formula; symmetry; system; theory; remark; result
(010) triclinic CdRbGeAs2 surface; P-1; 15.6 Å thick; DFT-PBEsol; -; electron affinity 2.92 eV
trigonal Zn3Cd3SSe5; P3m1; neutral vacant Se site (Vac_Se) (site 2 of 5), simulation box of 36 atoms; DD-RSH-CAM; -; calculated gap between filled and empty levels 1.861 eV
(10-10) rhombohedral NiIr surface; R-3m; 3.8 Å thick; r2SCAN+rVV10; -; calculated band gap 0.00 eV
(010) orthorhombic ZnIrLa surface; Pnma; 8.3 Å thick; HSE03; -; work function 2.99 eV
tetragonal Mo5Ti2Ta; P42/mmc; -; DFT-HSE06; -; calculated band gap 0.00 eV
tetragonal ordered Mg0.5Cd0.5S0.5Se0.5; P4/mmm; Zn atom occupying a Mg lattice site (Zn_Mg), sublattice concentration 1/8; MACE-MPA-0 (machine-learned potential); -; substitution energy 1.55 eV
hexagonal RuZr6Te2; P-62m; -; DFT (LDA); -; calculated band gap 0.00 eV
(001) orthorhombic PdSr2Ba surface; Cmcm; 20.7 Å thick; DFT-r2SCAN; -; density of states within about 0.2 eV of the Fermi level 0.703 states/eV per atom
SnPdSe3; -; P atom occupying a Se lattice site (P_Se) (next to 3 Pd) in a sheet, sublattice concentration 1/12; DFT-HSE06; -; work function 5.42 eV
trigonal AcLi2NaP2; P-3m1; -; DFT-PBEsol; -; bulk modulus 53 GPa
BaSrGe3; Cmcm; (001) surface, 6.3 Å film; DFT-HSE06; doubtful: it includes the strain energy of another functional's geometry; surface energy 0.56 J/m2
CrB-type YSi; -; -; r2SCAN+D3(BJ)-ATM; -; volume 21.5 Å³/atom
La4ZrSc3Bi2Sb2; C2; -; DFT-HSE06; -; calculated band gap 0.00 eV
La3RhAl3Ge2; P-62m; -; DFT-r2SCAN; -; volume 22.6 Å³/atom
TiMnRuAl; F-43m; Mo substituting for Mn, 1 in 8; PET-OMat-S (machine-learned potential); -; substitution energy 1.13 eV
CdI2; -; two-dimensional crystal; HISS; -; "calculated widest gap near the Fermi level 3.831 eV; calculated gap between filled and empty levels 3.831 eV"
trigonal InSb2Se3; P-3m1; neutral vacant Sb site (Vac_Sb) (3-fold site), supercell size: 48 atoms, reference: pure elements; DFT (LDA); doubtful: it includes the strain energy of another functional's geometry; formation energy 1.77 eV
Ag7Cu; Cmmm; (100) surface, 7.8 Å film; DFT-HSE06; -; work function 4.13 eV
hexagonal Zn3Ta; P63/mmc; Nb atom occupying a Ta lattice site (Nb_Ta) (site 2 of 2), sublattice concentration 1/12; DFT-r2SCAN; -; "lattice constant a 5.510 Å; lattice constant c 8.932 Å; mean distance from the doped site to its 12 nearest neighbours 2.751 Å; change in volume per atom 0.085 %"
RuCo5Ni; R3m; -; PET-OMat-S (machine-learned potential); without LO-TO splitting; highest zone-center phonon 265 cm-1
IrO2; Pa-3; -; r2SCAN+rVV10; -; density of states within about 0.4 eV of the Fermi level 0.617 states/eV per atom
rhombohedral MoS2; -; Rh atom occupying a Mo lattice site (Rh_Mo), 14.3% Rh doping; r2SCAN+D3(BJ); -; "net spin moment of the cell 1.07 μB; largest spin moment on one atom 0.282 μB"
tetragonal Zn3Zr12Sc; P4/mmm; W atom occupying a Zr lattice site (W_Zr) (site 3 of 5), sublattice concentration 1/24; r2SCAN+SOC; doubtful: it includes the strain energy of another functional's geometry; substitution energy 1.00 eV
triclinic ordered Tl2S0.5Se0.5; P-1; -; DFT-PBEsol; -; volume 30.0 Å³/atom